First-principles data

When La₅Ir₂Pt₂ [#64] is calculated with r²SCAN, the resistivity times mean free path along worst axis is 58.9 ×10⁻¹⁶ Ω m².
We ran r²SCAN on Ti₄W₂C₃P₃ [#15] and found that its resistivity times mean free path along worst axis is 26.4 ×10⁻¹⁶ Ω m².